When Hf2 N1 Zn1 (space group Cmcm) is calculated with DFT (r2SCAN), the ρ is 12.11 g/cc, the ΔE vs. competing phases is 41 meV/atom, the atomisation energy per atom is 5.84 eV per atom and the Fermi-level density of states is 0.39 per eV per atom.
We ran Boltzmann equation in r²SCAN, with Sr's mass set to 24.3 on Ca1 O4 Sr3 (space group Imm2) (temperature: 300, mass of: Sr, mass: 24.3) and found that its relative coherence contribution to the lattice thermal conductivity at room temperature (BTE, r2SCAN, one element's mass changed) is 3.00 %, its four-phonon contribution to the total scattering rate of heat-carrying phonons at room temperature with one element's mass modified (BTE, r2SCAN) is 9.0 %, its phonon MFP at 50% κL accumulation at room temperature from the r2SCAN BTE with the atomic mass of one element modified is 53.3 nm, its lattice thermal conductivity along the a axis at room temperature from the Boltzmann transport equation in r2SCAN with the atomic mass of one element changed is 15.81 W m-1 K-1, its r2SCAN lattice thermal conductivity κ_lat in the b direction at room temperature from the Boltzmann transport equation with one element's mass altered is 25.00 W m-1 K-1 and its κL along c at room temperature (r2SCAN BTE, mass of one atomic species changed) is 14.61 W m-1 K-1.
When Be1 Cu2 Si1 Te4 (space group I-42m) is calculated with HSE06+D3, the computed minimum direct band gap is 1.16 eV, the computed band gap in the presence of spin-orbit coupling is 0.69 eV, the ρ is 5.85 g/cc and the ΔE vs. competing phases is 17 meV/atom.
When Y3InN (space group Pm-3m) is calculated with phonons alone in r²SCAN, at 300 K, the electron λ_mfp (300 K, r2SCAN, any SOC correction applied) is 9.8 nm and the phonon-limited electrical resistivity at room temperature is 24.85 micro-ohm cm.
We ran DFT (r2SCAN) on a (051)-oriented surface of Au2 H1 Pd3 (space group Imm2) and found that its E_surf is 1.18 J m-2.
When Ag1 Bi1 O1 Te1 (space group P4/nmm) is calculated with r²SCAN+rVV10, the K0 is 77 GPa.
When Ba1 O2 Tl2 (space group R-3m) is calculated with hybrid DFT (HSE06), the computed band gap is 2.37 eV.
We ran DFT (r2SCAN) on Ge3 O8 Si1 (space group P3₂21) and found that its maximum directional lattice thermal conductivity at room temperature from the Boltzmann transport equation with r2SCAN is 8.70 W m-1 K-1.